## In2Ga5As7 in P1, +1.2% biaxial strain in the (100) plane
r2SCAN results
maximum distance from As to its first-shell neighbors: 2.643 Å
(100) out-of-plane strain: -0.714 %

## K<sub>2</sub>PdCl<sub>4</sub> in P4/mmm, biaxially strained by +1.5% in the (001) plane, cell otherwise fixed
rev-vdW-DF2 results
lowest optical-branch frequency at the BZ center (negative for an imaginary mode): 78.92 1/cm

## Ta<sub>3</sub>MnAl<sub>2</sub>B in Fd-3m
PBE results
formation energy from the elements: -0.4 eV/atom

## hcp Cu
PBEsol results
crystal density: 9.291 g cm⁻³
mean nearest-neighbour distance: 2.514 Å
cell length a: 2.514 Å
lattice parameter c: 4.151 Å
mean distance between the copper site and the 12 closest atoms: 2.523 Å
experimental value: Cu (phase not stated): density = 9000 kg/m³, or 9 g/cm³ (150 K)

## SnPbGe<sub>2</sub> in Pmm2
PET-OMat-S (machine-learned potential) results
formation energy from the elements: 0.3 eV/atom

## In2O3 in P-4m2
PBEsol results
formation energy from the elements: -1.3 eV/atom
experimental value: In2O3 (Ia-3): formation enthalpy = -221.3 kcal/mol (298 K)

## W<sub>2</sub>AuAl<sub>5</sub> in P4/mmm, biaxially strained by +1% in the (001) plane
PBE results
cell length a: 3.934 Å
lattice parameter c: 8.244 Å
crystal density: 9.106 g cm⁻³
mean nearest-neighbour distance: 2.781 Å
distance from gold to the closest atom in its first coordination shell: 2.781 Å
maximum distance from Au to its first-shell neighbors: 2.820 Å

## ordered K<sub>0.5</sub>Na<sub>0.5</sub>LiSe in P4mm, biaxially strained by -1% in the (001) plane
PBE0@PBE results
calculated band gap: 3.7 eV

## Hf2WVO8 in Cmmm
HSE06 results
largest local spin magnetic moment μ<sub>spin</sub>: 2.414 μ_B

## Nb7Co6 in R-3m, +1.5% biaxial strain in the (0001) plane
PBE results
cell length a: 5.046 Å
lattice parameter c: 25.75 Å
crystal density: 8.810 g cm⁻³
mean nearest-neighbour distance: 2.550 Å
distance from cobalt to the closest atom in its first coordination shell: 2.458 Å
maximum distance from Co to its first-shell neighbors: 3.041 Å

## ordered Rb<sub>0.2</sub>Cs<sub>0.8</sub>Cl<sub>0.6</sub>Br<sub>0.4</sub> in P4/mmm
PBEsol results
formation energy from the elements: -2.2 eV/atom

## InAl<sub>5</sub> in P2/m
PBE results
V/N: 18 Å³ per atom

## SrMgO<sub>2</sub> in R-3m, 4 GPa
PBE results
B<sub>0</sub>: 121 GPa

## Ge3Si in Cm, -1.5% biaxial strain in the (001) plane
PBEsol results
V/N: 22 Å³ per atom

## Ba<sub>2</sub>MnMoSe<sub>6</sub> in I4/m
PBEsol results
remark: not the ground state; doubtful: a reported test of magnetic order or of stability may not show what is said of it
largest local spin magnetic moment μ<sub>spin</sub>: 3.398 μ_B

## WS<sub>2</sub>, ultrathin sheet, lattice parameters set to WSe<sub>2</sub> values
Stillinger-Weber (force field) results
lowest optical-branch frequency at the BZ center (negative for an imaginary mode): 274.5 1/cm